Computed values

[LDA] AlY2MgN [P4/mmm, no. 123], point defect O_N, 1 in 8: density of states within about 0.4 eV of the Fermi level = 0.283 states/eV per atom
[r²SCAN] TaRh2 [I41/amd]: density of states within about 0.4 eV of the Fermi level = 0.533 states/eV per atom
[r²SCAN] Ni7Ge [Fm-3m]: density of states within about 0.4 eV of the Fermi level = 0.939 states/eV per atom, spin polarisation near the Fermi level = -59.90 %, largest spin moment on one atom = 0.783 μB
[HISS] CuTi3 [Pm-3n, no. 223]: density of states within about 0.4 eV of the Fermi level = 0.689 states/eV per atom